According to LDA, v_Zr⁰ in NbZrC₂ (space group R-3m) (28-atom cell) has a near-Fermi-level density of states (DOS, window half-width ≈ 0.4 eV) of 0.271 states/eV per atom.
According to GGA-PBE, Hf₅N₅O₂ (space group C2/m) has a near-Fermi-level density of states (DOS, window half-width ≈ 0.4 eV) of 0.112 states/eV per atom.
At the SCAN level, Zn_Sn in SnCuAg (space group I4/mmm) (25% Zn) shows a near-Fermi-level density of states (DOS, window half-width ≈ 0.4 eV) of 0.333 states/eV per atom.
At the GGA-PBE level, Co₆TiGe₆ (space group P6/mmm) shows a near-Fermi-level density of states (DOS, window half-width ≈ 0.4 eV) of 0.838 states/eV per atom.
According to r²SCAN, a sheet of TiMoTe4 has a near-Fermi-level density of states (DOS, window half-width ≈ 0.4 eV) of 0.639 states/eV per atom.
According to LDA (VWN), Ni₃Pt (space group Cmmm) has a near-Fermi-level density of states (DOS, window half-width ≈ 0.4 eV) of 1.556 states/eV per atom, a spin polarization near EF of -49.93 % and a maximum spin magnetic moment on a single atom of 0.765 Bohr magnetons.
According to revPBE, Si_Al in AlCu₂Ag₂ (space group R3m) (14.3% Si) has a near-Fermi-level density of states (DOS, window half-width ≈ 0.4 eV) of 0.292 states/eV per atom.
At the WC level, a sheet of Ta2Sn2Se7S shows a near-Fermi-level density of states (DOS, window half-width ≈ 0.4 eV) of 0.343 states/eV per atom and a mixing energy relative to isostructural TaSnS₄ and TaSnSe₄ sheets of -4.330 meV atom⁻¹.